compound	system	functional	remark	result
gas-phase reaction GeMe2(NH2)2 → GeMe(NH2)2 + Me	-	PBE0-D3(BJ)	-	bond dissociation energy at 298 K (as an enthalpy) 315.2 kJ mol⁻¹; entropy change of the reaction at 298 K and 1 bar 172 J/(mol K)
gas-phase reaction MoMeF5 → MoF5 + Me	-	CCSD(T)//PBE0-D3(BJ)	-	bond dissociation energy at 298 K (as an enthalpy) 112.4 kJ mol⁻¹
the gas-phase reaction LaCl2(OH) → LaCl2 + OH	-	ωB97M(2)//PBE0-D3(BJ)	not checked against measurements	bond dissociation energy at 298 K (as an enthalpy) 538.2 kJ mol⁻¹
the gas-phase reaction La(tBu)Cl2 → LaCl2 + tBu	-	ωB97M-V//PBE0-D3(BJ)	not checked against measurements	bond dissociation energy at 298 K (as an enthalpy) 255.4 kJ mol⁻¹; Gibbs free energy of reaction at 298 K and 1 bar 203 kJ mol⁻¹; Gibbs free energy of reaction at 500 K and 1 bar 165 kJ mol⁻¹; Gibbs free energy of reaction at 700 K and 1 bar 128 kJ mol⁻¹
gas-phase reaction SnMe3(dmae) → SnMe3 + dmae	dmae: 2-dimethylaminoethoxo	r2SCAN-D4//PBE0-D3(BJ)	not checked against measurements	bond dissociation energy at 298 K (as an enthalpy) 306.7 kJ mol⁻¹
gas-phase reaction Mg(nacnac)2 → Mg(nacnac) + nacnac	nacnac: N,N'-dimethyl-2,4-pentanediiminato	ωB97M(2)//PBE0-D3(BJ)	not checked against measurements	bond dissociation energy at 298 K (as an enthalpy) 459.0 kJ mol⁻¹
gas-phase reaction ZnMe(Me-amd) → Zn(Me-amd) + Me	Me-amd: N,N'-dimethylacetamidinato	ωB97M-V//PBE0-D3(BJ)	this method missed its lab check	bond dissociation energy at 298 K (as an enthalpy) 311.8 kJ mol⁻¹; Gibbs free energy of reaction at 298 K and 1 bar 269 kJ mol⁻¹; Gibbs free energy of reaction at 500 K and 1 bar 238 kJ mol⁻¹; Gibbs free energy of reaction at 700 K and 1 bar 206 kJ mol⁻¹
the gas-phase reaction GaF3(py) → GaF3 + pyridine	py: pyridine	ωB97M(2)//PBE0-D3(BJ)	this method missed its lab check	bond dissociation energy at 298 K (as an enthalpy) 168.7 kJ mol⁻¹
the gas-phase reaction WEtCl5 → WCl5 + Et	-	ωB97M-V//PBE0-D3(BJ)	spin-orbit coupling is treated only roughly	bond dissociation energy at 298 K (as an enthalpy) 76.4 kJ mol⁻¹; Gibbs free energy of reaction at 298 K and 1 bar 22 kJ mol⁻¹; Gibbs free energy of reaction at 500 K and 1 bar -15 kJ mol⁻¹; Gibbs free energy of reaction at 700 K and 1 bar -51 kJ mol⁻¹
the gas-phase reaction Hf(OMe)4(NMe3) → Hf(OMe)4 + NMe3	-	ωB97M-V//PBE0-D3(BJ)	not checked against measurements	bond dissociation energy at 298 K (as an enthalpy) 78.2 kJ mol⁻¹; Gibbs free energy of reaction at 298 K and 1 bar 28 kJ mol⁻¹; Gibbs free energy of reaction at 500 K and 1 bar -6 kJ mol⁻¹; Gibbs free energy of reaction at 700 K and 1 bar -39 kJ mol⁻¹
gas-phase reaction CoCp(chd) → CoCp + chd	chd: 1,3-cyclohexadiene	CCSD(T)//PBE0-D3(BJ)	not checked against measurements; a large T1 diagnostic; the program warned about an electronic state	bond dissociation energy at 298 K (as an enthalpy) 330.1 kJ mol⁻¹
the gas-phase reaction Ba(allyl)2 → Ba(allyl) + allyl	-	ωB97M-V//PBE0-D3(BJ)	not checked against measurements	bond dissociation energy at 298 K (as an enthalpy) 248.1 kJ mol⁻¹; Gibbs free energy of reaction at 298 K and 1 bar 199 kJ mol⁻¹; Gibbs free energy of reaction at 500 K and 1 bar 163 kJ mol⁻¹; Gibbs free energy of reaction at 700 K and 1 bar 128 kJ mol⁻¹
gas-phase reaction ZnMe(NSi2H6) → ZnMe + NSi2H6	NSi2H6: disilylamido	ωB97M-V//PBE0-D3(BJ)	not checked against measurements	bond dissociation energy at 298 K (as an enthalpy) 396.2 kJ mol⁻¹; Gibbs free energy of reaction at 298 K and 1 bar 347 kJ mol⁻¹; Gibbs free energy of reaction at 500 K and 1 bar 312 kJ mol⁻¹; Gibbs free energy of reaction at 700 K and 1 bar 277 kJ mol⁻¹
the gas-phase reaction Mo(OEt)6 → Mo(OEt)5 + OEt	-	ωB97M(2)//PBE0-D3(BJ)	not checked against measurements	bond dissociation energy at 298 K (as an enthalpy) 237.2 kJ mol⁻¹
gas-phase reaction ZnMe(O2CH) → ZnMe + O2CH	-	PBE0-D3(BJ)	not checked against measurements	bond dissociation energy at 298 K (as an enthalpy) 421.7 kJ mol⁻¹; entropy change of the reaction at 298 K and 1 bar 156 J/(mol K)
gas-phase reaction SiF3(NHiPr) → SiF3 + NHiPr	-	CCSD(T)//PBE0-D3(BJ)	not checked against measurements	bond dissociation energy at 298 K (as an enthalpy) 476.6 kJ mol⁻¹
the gas-phase reaction Sc(iPrCp)3 → Sc(iPrCp)2 + iPrCp	-	ωB97M-V//PBE0-D3(BJ)	not checked against measurements	bond dissociation energy at 298 K (as an enthalpy) 301.0 kJ mol⁻¹; Gibbs free energy of reaction at 298 K and 1 bar 228 kJ mol⁻¹; Gibbs free energy of reaction at 500 K and 1 bar 178 kJ mol⁻¹; Gibbs free energy of reaction at 700 K and 1 bar 129 kJ mol⁻¹
gas-phase reaction ZrF2Cl2 → ZrF2Cl + Cl	-	CCSD(T)//PBE0-D3(BJ)	not checked against measurements	bond dissociation energy at 298 K (as an enthalpy) 481.6 kJ mol⁻¹
gas-phase reaction InCl2(dmp) → InCl2 + dmp	dmp: 3-dimethylaminopropyl	ωB97M(2)//PBE0-D3(BJ)	not checked against measurements	bond dissociation energy at 298 K (as an enthalpy) 357.9 kJ mol⁻¹
gas-phase reaction InMe2(acac) → InMe2 + acac	acac: acetylacetonato	ωB97M-V//PBE0-D3(BJ)	not checked against measurements	bond dissociation energy at 298 K (as an enthalpy) 399.9 kJ mol⁻¹; Gibbs free energy of reaction at 298 K and 1 bar 339 kJ mol⁻¹; Gibbs free energy of reaction at 500 K and 1 bar 296 kJ mol⁻¹; Gibbs free energy of reaction at 700 K and 1 bar 254 kJ mol⁻¹
gas-phase reaction SeMe(OtBu) → SeMe + OtBu	-	ωB97M(2)//PBE0-D3(BJ)	not checked against measurements	bond dissociation energy at 298 K (as an enthalpy) 234.5 kJ mol⁻¹
the gas-phase reaction VCl3(OEt) → VCl3 + OEt	-	ωB97M-V//PBE0-D3(BJ)	not checked against measurements; unsure, as CCSD(T) disagrees	bond dissociation energy at 298 K (as an enthalpy) 297.1 kJ mol⁻¹; Gibbs free energy of reaction at 298 K and 1 bar 242 kJ mol⁻¹; Gibbs free energy of reaction at 500 K and 1 bar 203 kJ mol⁻¹; Gibbs free energy of reaction at 700 K and 1 bar 164 kJ mol⁻¹
gas-phase reaction HfCl3(OtBu) → HfCl3 + OtBu	-	PBE0-D3(BJ)	not checked against measurements	bond dissociation energy at 298 K (as an enthalpy) 508.1 kJ mol⁻¹; entropy change of the reaction at 298 K and 1 bar 178 J/(mol K)
gas-phase reaction Pb(OH)4 → Pb(OH)3 + OH	-	ωB97M-V//PBE0-D3(BJ)	not checked against measurements	bond dissociation energy at 298 K (as an enthalpy) 246.2 kJ mol⁻¹; Gibbs free energy of reaction at 298 K and 1 bar 200 kJ mol⁻¹; Gibbs free energy of reaction at 500 K and 1 bar 169 kJ mol⁻¹; Gibbs free energy of reaction at 700 K and 1 bar 138 kJ mol⁻¹